[HISS] V_O near the a-Al2O3/a-InGaZnO4 interface, 0.2 Å from interface 1 in a-InGaZnO4, coordinated by 1 Al, 1 Ga and 1 Zn (remark: one site in one model; one charge is only metastable; the glass itself may hold the carrier; a lower structure may be missing; the same calculation in HSE06 missed its lab check): (+2/+1) charge transition level above the a-InGaZnO4 VBM = 3.95 eV
[r2SCAN meta-GGA] V_O near the a-SiO2/a-InGaZnO4 interface, 6.4 Å from interface 1 in a-InGaZnO4, coordinated by 1 Ga, 1 In and 1 Zn (remark: one site in one model; a metastable level in HSE06; the glass itself may hold the carrier; the same calculation in HSE06 missed its lab check): (+1/0) charge transition level above the a-InGaZnO4 VBM = 1.31 eV